Computed values

With LAK on r2SCAN geometries, we obtain for an O atom (bonded to 2 In and 2 Ga; 2.53 Å from the defect) at an O vacancy (charge +2; the missing O was bonded to 2 In and 1 Ga; nearest metals In at 2.0 Å, Ga at 2.1 Å, Ga at 2.5 Å, In at 2.7 Å and Ga at 3.3 Å) in amorphous InGaZnO4 (cooled at 3 K/ps) (remark: such values missed their lab check; a learned potential made the glass) a quadrupole coupling C_Q of ¹⁷O of -2.22 MHz.